Simulation summary

optB88-vdW gives cubic InP (F-43m) an E_form of -0.23 eV/atom. Experimentally, it has a formation enthalpy of -88.7 kJ/mol (298 K).